Computed values

Within rev-vdW-DF2//r2SCAN+rVV10, triisobutylaluminium adsorbed on bare Cu(111) (1.48 nm² cell) (remark: this method missed its lab check on desorption) is found to have a molecular adsorption energy (negative if bound) of -1.35 eV.
H2 adsorbed on amorphous Si3N4 with 4.3 NH2 and 4.3 NH per nm², carrying the product of N-H* + Ru(acac)2(CO)2 → N-Ru(acac)(CO)2* + Hacac (cell footprint 2.33 nm²) was studied in rev-vdW-DF2//r2SCAN+rVV10 (remark: not checked against measurements; one patch of a glass that a learned potential made; the precursor's own reaction is doubtful; the slab has a lower form), where its molecular adsorption energy (negative if bound) equals -0.32 eV.
Within optB88-vdW//r2SCAN+rVV10, Mo(CO)6 adsorbed on α-cristobalite SiO2(101) with 4.9 NH2 per nm² (1.63 nm² cell) (remark: not checked against measurements; the slab has a lower form; the surface is metastable, as it has a lower form) is found to have a molecular adsorption energy (negative if bound) of -0.62 eV.
Bis(cyclopentadienyl)ruthenium adsorbed on NH₂- and H-passivated Si(100)-(2×1) with one of each on every dimer and the NH₂ groups lined up on a single side of the row (cell footprint 1.18 nm²) was studied in rev-vdW-DF2//r2SCAN+rVV10 (remark: not checked against measurements), where its molecular adsorption energy (negative if bound) equals -0.61 eV.
HfCl4 adsorbed on a full inhibitor layer of 3-hexyne (bound by hexyne → C6H9* + ½ H2; 3.2 per nm²), less one molecule per cell, on bare c-TaN(100) (distorted) (cell footprint 1.54 nm²) was studied in rev-vdW-DF2//r2SCAN+rVV10 (remark: not checked against measurements; includes a rearrangement of the surface; it binds more strongly between the inhibitors; its electronic state is in doubt; the ideal slab's distortion is peculiar to this cell), where its molecular adsorption energy (negative if bound) equals -0.96 eV.
Mo(CO)6 adsorbed on a full inhibitor layer of N,N-dimethylaniline (bound by PhNMe2 → C8H10N* + ½ H2; 2.0 per nm²), less one molecule per cell, on bare Mo(110) (1.54 nm² cell) was studied in optB88-vdW//r2SCAN+rVV10 (remark: not checked against measurements; the adsorbed molecule has taken so much charge that it has all but reacted), where its molecular adsorption energy (negative if bound) equals -4.80 eV.
Within rev-vdW-DF2//r2SCAN+rVV10, (cyclopentadienyl)trimethoxohafnium adsorbed on a full inhibitor layer of (dimethylamino)trimethylsilane (bound by SiMe3(NMe2) + H* → SiC3H9* + C2H7N; 2.5 per nm²), less one molecule per cell, on amorphous HfO2 with 6.7 OH per nm² (1.19 nm² cell) (remark: not checked against measurements; one patch of a glass that a learned potential made) is found to have a molecular adsorption energy (negative if bound) of -1.20 eV.
Bis(ethylcyclopentadienyl)ruthenium adsorbed on a full inhibitor layer of (dimethylamino)trimethylsilane (bound by SiMe3(NMe2) → SiC5H14N* + ½ H2; 2.2 per nm²) on Ru (10-10), bare (cell footprint 0.92 nm²) was studied in optB88-vdW//r2SCAN+rVV10 (remark: not checked against measurements; its electronic state is in doubt; r2SCAN+rVV10's magnetism here may be an artefact), where its molecular adsorption energy (negative if bound) equals -1.34 eV.
H2 adsorbed on amorphous Ta2O5 with 4.7 OH per nm², carrying the product of O-H* + Ru(acac)2(CO)2 → O-Ru(acac)(CO)2* + Hacac (cell footprint 1.27 nm²) was studied in rev-vdW-DF2//r2SCAN+rVV10 (remark: not checked against measurements; one patch of a glass that a learned potential made; the precursor's own reaction is doubtful; the reference surface relaxed to a lower form; the slab has a lower form), where its molecular adsorption energy (negative if bound) equals -0.08 eV.
MoCl5 adsorbed on a full inhibitor layer of butylsilane (bound by SiH3(nBu) → SiC4H11* + ½ H2; 5.6 per nm²), less one molecule per cell, on bare (100) face of TiN (cell footprint 1.78 nm²) was studied in r2SCAN+rVV10 (remark: not checked against measurements; the adsorbed precursor is ionized, so this holds only at about one per cell), where its molecular adsorption energy (negative if bound) equals -1.14 eV.
Within rev-vdW-DF2//r2SCAN+rVV10, bis(ethylcyclopentadienyl)ruthenium adsorbed on a full inhibitor layer of (dimethylamino)trimethylsilane (bound by SiMe3(NMe2) → SiC3H9* + C2H6N*; 1.2 per nm²) on W(110)-(2×1)-O (0.5 ML, threefold hollow sites) (cell footprint 1.70 nm²) (remark: not checked against measurements) is found to have a molecular adsorption energy (negative if bound) of -0.94 eV.
SiCl4 adsorbed on H-covered Si₀.₅Ge₀.₅(100)-(2×1) in which both atoms of every dimer carry one H each (cell footprint 1.22 nm²) was studied in HSE06-D3(BJ)//r2SCAN+rVV10 (remark: not checked against measurements; one random arrangement of the alloy), where its molecular adsorption energy (negative if bound) equals -0.49 eV.
MoO2Cl2 adsorbed on a full inhibitor layer of aniline (bound by aniline → C6H6N* + H*; 3.6 per nm²) on pristine Si–Co–Si trilayer-terminated CoSi₂(111) (cell footprint 1.10 nm²) was studied in optB88-vdW//r2SCAN+rVV10 (remark: not checked against measurements), where its molecular adsorption energy (negative if bound) equals -0.73 eV.
HfCl4 adsorbed on a full inhibitor layer of trimethoxy(propyl)silane (bound by Si(nPr)(OMe)3 → SiC6H15O3* + ½ H2; 1.4 per nm²), less one molecule per cell, on bare Co(0001) (1.47 nm² cell) was studied in r2SCAN+rVV10 (remark: not checked against measurements; the inhibitors move aside, over an unknown barrier), where its molecular adsorption energy (negative if bound) equals -2.35 eV.
Within rev-vdW-DF2//r2SCAN+rVV10, tricarbonyl(2,3-dimethylbutadiene)ruthenium adsorbed on hydroxylated wurtzite ZnO(0001), with 5.6 bridging OH per nm² (1.08 nm² cell) (remark: not checked against measurements; a lower, reacted state exists; the polar slab has an unscreened field) is found to have a molecular adsorption energy (negative if bound) of -0.61 eV.
Within rev-vdW-DF2//r2SCAN+rVV10, tricarbonyl(2,3-dimethylbutadiene)ruthenium adsorbed on clean (010) surface of orthorhombic NiSi (Pnma, b < a and b < c) (cell footprint 1.13 nm²) (remark: not checked against measurements; a lower, reacted state exists; includes a rearrangement of the surface; the slab has a lower form) is found to have a molecular adsorption energy (negative if bound) of -1.77 eV.